crystal, symmetry, theory, elastic tensor component C13 [GPa], elastic tensor component C33 [GPa], elastic tensor component C44 [GPa], max. Γ phonon freq. (computed cell) [cm-1], polycrystalline Poisson's ratio ν (Hill average)
tetragonal TlAgS (thallium silver sulfide), "P4/nmm, tetragonal", DFT-PBEsol, 32.05, 39.28, 0.56, 230.8, 0.435